First-principles data

* Sc<sub>3</sub>PtO in Pm-3m, nonmagnetic calculation: r²SCAN E<sub>f</sub> -1.9 eV/atom
* K2MgCl4 in I4/mmm: r²SCAN+rVV10 E<sub>f</sub> -2.3 eV/atom
* Be(OH)F in P2<sub>1</sub>2<sub>1</sub>2<sub>1</sub>: r²SCAN+rVV10 E<sub>f</sub> -2.5 eV/atom
* LiAg2Al5 in R-3m: r²SCAN E<sub>f</sub> 0.0 eV/atom
* Ca<sub>2</sub>ZnAlGe<sub>2</sub> in P-6m2: GGA-PBE E<sub>f</sub> -0.5 eV/atom
* KGaSe<sub>2</sub> in C2/c: r²SCAN+rVV10 E<sub>f</sub> -1.1 eV/atom
* PbCl2 in P4/nmm: r²SCAN E<sub>f</sub> -1.3 eV/atom; vs measured: PbCl2 (Pnma): formation enthalpy -359.4 kJ/mol (298 K)
* Re<sub>5</sub>RuB<sub>2</sub> in Cm: r²SCAN E<sub>f</sub> -0.2 eV/atom
* KCuZnS<sub>2</sub> in I-4m2: r²SCAN+rVV10 E<sub>f</sub> -0.9 eV/atom
* FrUTaO6 in P41, no spin: r²SCAN E<sub>f</sub> -3.1 eV/atom
* CsUVO<sub>6</sub> in Pbcm: r²SCAN E<sub>f</sub> -2.9 eV/atom
* β-Ga2O3 in C2/m: HSE E<sub>f</sub> -2.0 eV/atom; vs measured: formation enthalpy -1089.1 kJ/mol (monoclinic, 298 K)